First-principles data

At the PBE0-D3(BJ)/SMD//B3LYP-D4 level, the aqueous cleavage of the Ti-O bond of Ti(OH)3-OTi(OH)3 (a cluster model of TiO2) by water (helped by NH3) (3 further explicit waters, etchant at 1 mol/L, hydrolysis) (remark: this method missed its lab check; the change with temperature is unreliable; the metal has fewer neighbors than in many solids, so may react far more easily than its film; the metal may hold too few waters; ωB97M-V's barriers on metals are below measured ones; forms with a further bridge, which can be much lower, were left out) shows a log10 of the Eyring rate per bond in s⁻¹ (80 °C, 1 mol/L of etchant) of 6.1. At the r²SCAN+rVV10 level, a bilayer of α-In2Se3-type Ga2S3 (fourfold side down) in AbBcA AcCbA stacking (stacking listed bottom to top, anions in uppercase) (remark: not checked against measurements) shows an energy relative to AbBcA BaAcB stacking of 70.34 meV per unit cell, an interlayer spacing between the facing atomic planes of 3.809 Å and an electrostatic potential step (vacuum above minus below) of -3166.8 mV. According to HSE06-D3(BJ)//r²SCAN+rVV10, the ligand transfer F* + Zn(CH3)2 → CH3* + ZnF(CH3), which hands CH3 to a top Al atom (originally bonded to 3 O and 3 F) on fluorinated α-Al2O3(0001), with 15.3 F per nm² (1.37 nm² cell) (remark: not checked against measurements; a surface atom is also pulled from its site; the product has a lower form) has a reaction energy (from the separated reactants to the separated products) of 3.07 eV and a desorption energy of the gaseous product of 1.91 eV. According to r²SCAN+rVV10//rev-vdW-DF2, the reaction Al(CH3)2ClI* + TiI3* → Ti(CH3)I3* + Al(CH3)ClI* on Al-terminated γ-TiAl(110) (remark: the same calculation in rev-vdW-DF2 missed its lab check; the saddle is only one stage's, and another may be higher; the barrier may be too low, as DFT didn't follow the whole path; DFT didn't follow the whole path; the slab's lower magnetic state isn't used) has an activation barrier from the separately adsorbed reactants of 0.87 eV. At the r²SCAN+rVV10//rev-vdW-DF2 level, the reaction Ti(N(CH3)2)3Cp(g) + 13/2 [AlH(CH3)2]2(g) → Al3Ti(s) + Al(CH3)2Cp(g) + 9 Al(CH3)3(g) + 3 HCN(g) + 19/2 H2(g) (remark: this method missed its lab check, putting depositions too far uphill) shows an electronic reaction energy of 11.72 eV, a reaction free energy with each gas at 1 bar (200 °C) of -0.28 eV, a reaction free energy with each gas at 1 bar (300 °C) of -2.46 eV and a reaction free energy with each gas at 1 bar (400 °C) of -4.64 eV. According to rev-vdW-DF2, the reaction Al(CH3)3* → Al(CH3)2* + CH3* on Al/Co-terminated CoAl(110) (remark: it probably has a faster way to split; DFT didn't follow the whole path) has a Al-C distance in the transition state (breaking bond) of 2.30 Å, a magnitude of the transition state's imaginary frequency (rigid slab) of 119 cm-1, a net Bader charge on the adsorbate in the transition state of 0.06 e and a zero-point correction to the forward barrier of -0.02 eV. According to r²SCAN+rVV10//rev-vdW-DF2, the reaction Ru(C2H5)Cp(CO)2* → Ru(C2H5)Cp(CO)* + CO* on Ru(10-11) (remark: the same calculation in rev-vdW-DF2 missed its lab check; the saddle is mainly another motion than the bond's breaking) has an activation barrier from the adsorbed reactant of 0.19 eV and an energy of the transition state relative to the gas-phase reactant of -3.71 eV. According to r2SCAN meta-GGA, an O atom (bonded to 1 In, 1 Ga and 1 Zn; 3.94 Å from the defect) at interstitial H (charge +1; as a hydroxyl; nearest metals Ga at 2.3 Å, Zn at 2.5 Å, In at 2.6 Å, Ga at 2.8 Å and Zn at 3.4 Å) in amorphous InGaZnO4 of low density (5.24 g/cm³) (remark: not checked against measurements; a learned potential made the glass; includes a lasting rearrangement of the glass; without the cell's charged background, about 0.2 eV higher per unit of positive charge; with the core hole its sign may differ) has an initial-state O 1s binding-energy shift (relative to its element's mean in the defect-free film) of 0.17 eV and an initial-state O 1s binding-energy shift (relative to the same atom without the defect) of 0.23 eV. At the B2GP-PLYP-D3(BJ)//ωB97X-D3(BJ) level, the SiH₂I + H channel of gas-phase SiH₃I dissociation (remark: not checked against measurements) shows a bond dissociation energy at 0 K of 3.71 eV. At the rev-vdW-DF2 level, the CH₃C(O)₂CHC(CH₃)O/Mo(321) adsorption system (remark: some starts fell apart, so it may be short-lived) shows a shortest bond from adsorbate O to surface Mo of 2.09 Å, a longest C-C bond length within the adsorbate of 1.52 Å and a longest C-O bond length within the adsorbate of 1.46 Å. According to transition-state theory with Eckart tunneling on PBE0-D3(BJ)//ωB97X-D3(BJ), the gas-phase conversion of SiHCl₃ to SiH₃SiHCl₂ via silylation by Si₂H₆ with release of SiH₃Cl (remark: not checked against measurements) has a log10 of the rate constant in cm³ molecule⁻¹ s⁻¹ (100 °C, high-pressure limit) of -46.0, a log10 of the rate constant in cm³ molecule⁻¹ s⁻¹ (200 °C, high-pressure limit) of -39.3, a log10 of the rate constant in cm³ molecule⁻¹ s⁻¹ (300 °C, high-pressure limit) of -34.9 and a log10 of the rate constant in cm³ molecule⁻¹ s⁻¹ (400 °C, high-pressure limit) of -31.8. At the r²SCAN-D4//ωB97X-D3(BJ) level, an intermediate in the gas-phase ligand metathesis CoCl₂ + BH₃ → CoHCl + BH₂Cl (quartet, with both the old and the new bonds) (remark: not checked against measurements) shows an enthalpy at 298 K relative to the separated reactants of -127.0 kJ/mol.